Simulation summary

orthorhombic MgTi₄C₂N₃ [Immm], isolated Si solute atom / DFT-r2SCAN / heat of solution of Si on C's site 4.40 eV / heat of solution of Si on C's site at saturation 5.58 eV / change of volume by one atom of Si on C's site 11.8 Å³